Calculated properties

formula, space group, case, theory, volume per atom [Å^3/atom]
α-nitrogen (N), -, at 1.5 GPa, r2SCAN+rVV10, 16
V-Au compound VAu, #129, -, LAK, 16